First-principles data

Within PBEsol, TbNiBC (P4/nmm) is found to have an electronic DOS in a window of about ±0.4 eV centered on the Fermi energy of 1.621 states/eV per atom, a spin polarisation in the vicinity of the Fermi level of -84.32 % and a maximum spin magnetic moment on a single atom of 5.989 Bohr magnetons.

Within PBEsol, the (112̄0) surface plane of BaPPd (P6̄m2) (10.4 Å film) is found to have an electronic DOS in a window of about ±0.2 eV centered on the Fermi energy of 0.743 states/eV per atom.